Simulation summary

compound, theory, D_calc [g/cm^3], experimental value
chalcostibite CuSbS2, r²SCAN+D4, 5.04, "density = 5.011 g/cm³ (chalcostibite, calculated from X-ray cell)"